First-principles data

compound	symmetry	functional	formation energy per atom [eV atom⁻¹]
Ca2Mg4AsBi3	#156	PET-OMat-S (machine-learned potential)	-0.59
Mn6Fe6Ga2AsP	#121	SevenNet-l3i5 (machine-learned potential)	-0.15